Calculated properties

alpha-silicon nitride, (0001) surface
functional: r²SCAN+rVV10
surface energy per unit area: 2.96 J/m^2
observed: Si3N4 (phase not stated): mean surface energy 1.8 J/m² (clean powder surface)